- ZrO2:Al (Pca2₁, 6.25% cation-site substitution, 1.56% of O sites vacant for charge balance), (111) film at +2% biaxial strain, one quasi-random Zr30Al2O63 cell, uniform polarization reversal with oxygen crossing the cation planes, through Pbcm: LDA (remark: the same calculation in r2SCAN+rVV10 missed its lab check; the polar phase is strongly distorted; real films switch at far lower fields) Ec (intrinsic, max. path slope, forward) 14.0 MV/cm, Ec,int from the path's maximum slope, backward direction 15.9 MV/cm
- InGaZnO4 (amorphous), O atom (neighbours Zn at 1.91 Å (which has 4 O), Zn at 2.01 Å (5 O), In at 2.18 Å (5 O), In at 2.32 Å (6 O); 1.87 Å from the defect) at an O vacancy holding one H (charge +1; as H on metal; the missing O was bonded to 1 In, 1 Ga and 1 Zn; nearest metals In at 1.9 Å, Ga at 2.3 Å, Zn at 2.4 Å, In at 2.8 Å and In at 3.4 Å): LAK ΔSCF on r²SCAN geometries (remark: not checked against measurements; a learned potential made the glass; without the cell's charged background, about 0.2 eV higher per unit of positive charge) O 1s chemical shift in binding energy, referenced to the average of all O sites in the defect-free film 0.22 eV
- In-Ga-Zn oxide (amorphous, 4:2:3 metal atomic ratio), O atom (bonded to 2 In and 1 Ga; 2.79 Å from the defect) at interstitial H (charge -1; as H on metal; nearest metals In at 1.8 Å, Zn at 2.3 Å, In at 2.8 Å, Zn at 3.0 Å and Zn at 3.1 Å): LAK on r²SCAN geometries (remark: such values missed their lab check; a learned potential made the glass; usually not the lowest form at this charge) oxygen-17 quadrupolar coupling C_Q 4.27 MHz
- HfRh3 in Pm-3m: RPBE (remark: not checked against measurements) combined area of the spin-up and spin-down Fermi surfaces 41.1 Å⁻², vF (Fermi-surface average) 5.08 ×10⁵ m/s, Fermi-level DOS per atom 0.959 states/(eV atom)
- HN(CH3)2 + cyclo-(OSiH2OSiH2OSiH2) → CH3N(CH3)SiH2OSiH2OSiH2OH transition state (gas phase), singlet path; second reactant: a molecular model of a siloxane ring of three Si; surface modeled: silica: ωB97X-D3(BJ) length of the forming Si–N bond 1.84 Å, Mayer's bond order for the nascent silicon-nitrogen bond 0.81
- Al3Os2 in #139, 0.2 at.% excess Al: RPBE + transition-state theory with r²SCAN vibrations (remark: the same calculation in r2SCAN missed its lab check on diffusion in compounds; a lower path may exist; uses lower magnetic states in which it wasn't relaxed) diffusion activation energy Q of Os in the c direction at 300 °C (net atomic transport, not tracer) 3.25 eV, log10 D_Os (cm²/s) at 100 °C, ∥ c, net transport, not tracer -48.4, log10 D_Os (cm²/s) at 300 °C, ∥ c, net transport, not tracer -33.1, log10 D_Os (cm²/s) at 400 °C, ∥ c, net transport, not tracer -28.8
- amorphous Si3N4 with 4.3 NH2 and 4.3 NH per nm², carrying the product of N-H* + Ru(EtCp)2 → N-Ru(EtCp)* + EtCpH, H2 adsorbed, 1.16 nm² cell: HSE06-D3(BJ)//r²SCAN+rVV10 (remark: not checked against measurements; one patch of a glass that a learned potential made; the precursor's own reaction is doubtful; the slab has a lower form) molecular E_ads, negative for exothermic adsorption -0.14 eV
- reaction Ru(Me-amd)2(CO)2* → Ru(Me-amd)2(CO)* + CO* on Ru/Si-terminated CsCl-type RuSi(110), Me-amd: N,N'-dimethylacetamidinate: r²SCAN+rVV10//rev-vdW-DF2 (remark: the same calculation in rev-vdW-DF2 missed its lab check; no saddle, as the path falls straight to the products; the top lies below the separated reactants or products) barrier along the proposed path, relative to the adsorbed reactant -0.13 eV, highest energy on the proposed pathway, relative to the vapour-phase reactant -1.29 eV
- interstitially incorporated Si in amorphous Ti42C17N41, relaxed from the largest voids, mean over sites: r2SCAN (remark: not checked against measurements; a learned potential made the glass) solution energy relative to bulk Si 0.40 eV
- Cs3Cu8Se6 in C2/m, r2SCAN structure, axes b < c < a: PBEsol ρλ product (constant mean free path, from the direction-averaged conductivity) 57.6 ×10⁻¹⁶ Ω m²
- Ni solute atom at the [0001]-tilt Σ7 (21-30) symmetric GB in hexagonal close-packed Ru, one solute atom per 0.61 nm²: r2SCAN (remark: not checked against measurements; the host has moments that may be an artifact) E(solute at its most stable site on either fracture surface) − E(solute on a substitutional site in bulk Ru) -0.84 eV
- clean Si(001)-(2×1) under +3.0% biaxial strain, reaction C (adatom) + Si (top layer) → C (top layer) + Si (adatom) (an adatom's exchange into the top layer), 2.51 nm² cell: transition-state theory on RPBE//r²SCAN+rVV10 (remark: not checked against measurements; a bare dimer is flat rather than buckled in some state; on this stretched face a flat dimer may be lower) log10 of the rate constant in s⁻¹ at 400 °C 6.5, log10 of the rate constant in s⁻¹ at 600 °C 8.0, log10 of the rate constant in s⁻¹ at 800 °C 9.0, log10 of the rate constant in s⁻¹ at 1000 °C 9.6
- diffusion of the As interstitial or interstitialcy along the Σ19 (331)[1-10] symmetric tilt grain boundary in diamond-cubic Si, charge 0: PBEsol (remark: not checked against measurements) Em along [1-10] 0.30 eV
- amorphous In-Ga-Zn oxide (In:Ga:Zn = 1:1:2), In atom (bonded to 6 O; 3.97 Å from the defect) at an O vacancy (charge +2; the missing O was bonded to 2 Ga and 1 Zn; nearest metals Ga at 2.1 Å, Zn at 2.4 Å, Zn at 3.1 Å, Ga at 3.2 Å and Zn at 3.5 Å): r2SCAN (remark: such values missed their lab check, which had only other elements; a learned potential made the glass) ¹¹⁵In NMR quadrupolar coupling parameter C_Q -309 MHz, EFG asymmetry parameter η 0.62
- bare W(110) surface, reaction Ta(NtBu)(NMe2)3 → C10H26N4Ta* + H* (by C-H scission; Ta(NtBu)(NMe2)3 = (tert-butylimido)tris(dimethylamido)tantalum) at a full inhibitor layer of aniline (bound by aniline → C6H6N* + ½ H2; 2.0 per nm²), 1.48 nm² cell: r²SCAN+rVV10 transition-state Bader charge of the reacting W atom 0.21 e, transition-state Bader charge of the reacting C atom 0.21 e, transition-state Bader charge of the reacting H atom -0.18 e
- rutile stannic oxide, iron-on-tin substitution, charge 0, spin 2, about D2h symmetry, nucleus: O with 3 Sn at 2.05 to 2.07 Å, 4.69 Å from the atom with the most spin, mean of 2 alike: HSE06 local p-channel spin population (PAW-sphere projection) 0.006 electrons